DFT results

crystal	space group	theory	largest atomic moment [μB]	magnetisation [T]	size of the spin polarisation at Fermi level [%]	lead of parallel spins over the best other order [meV per magnetic atom]
Co2VSi	Fm-3m	r²SCAN	1.20	0.78	100	99